Simulation summary

We ran LDA on trigonal CuSbTe₂ (copper antimony ditelluride) in P3m1, no. 156 and found that its formation energy is 0.14 eV/atom. We ran RPBE on trigonal TiPd₆Ge₃Si₃ in P3m1, no. 156 (remark: not the ground state; doubtful: it includes the strain energy of another functional's geometry) and found that its formation energy is -0.32 eV/atom. We ran r²SCAN on monoclinic La₂ScTiO₆ in Pm, no. 6 (remark: doubtful: it includes the strain energy of another functional's geometry) and found that its formation energy is -3.60 eV/atom. When Nb3MoO8 in C222 is calculated with BLYP (remark: doubtful: it includes the strain energy of another functional's geometry), the formation energy is -2.44 eV/atom. When CoCuAl2 in Cmmm is calculated with SevenNet-l3i5 (machine-learned potential), the formation energy is -0.30 eV/atom. We ran PET-OMat-S (machine-learned potential) on rhombohedral CrIr₃Si₄ in R3, no. 146 and found that its formation energy is -0.48 eV/atom. We ran PET-MAD-S 1.6 (machine-learned potential) on orthorhombic TiVGe₄ in F222, no. 22 and found that its formation energy is -0.26 eV/atom. When rhombohedral LaCuPCl in R3m, no. 160 is calculated with PBE, the formation energy is -0.96 eV/atom. We ran MACE-MPA-0 (machine-learned potential) on rhombohedral Zr₅C₂N₃ in R3̄m, no. 166 and found that its formation energy is -1.45 eV/atom. We ran PET-OMAD-S (machine-learned potential) on cubic K₂TlBiCl₆ in Fm3̄m, no. 225 and found that its formation energy is -1.35 eV/atom. When AuGaSe2 in P3m1 is calculated with PET-MAD-S 1.6 (machine-learned potential), the formation energy is -0.26 eV/atom. When TaWMo2Se8 in Pmm2 is calculated with r2SCAN+D3(BJ), the formation energy is -0.75 eV/atom.